Task: estimate the HSE06 on r2SCAN geometries result for an O atom (bonded to 2 Ga and 2 Zn; 3.66 Å from the defect) at interstitial H (charge -1; as a hydroxyl; nearest metals Ga at 2.5 Å, Zn at 2.5 Å, In at 2.7 Å, Zn at 3.0 Å and In at 3.1 Å) in InGaZnO4 in a low-density amorphous state at 5.24 g/cm³ (remark: such values missed their lab check; a learned potential made the glass; it may ionize in a larger cell; metals trap two of the electrons, and in HSE06 such forms are almost never as stable as charge +1; includes a lasting rearrangement of the glass).
Answer: ¹⁷O quadrupole coupling constant (C_Q) -3.51 MHz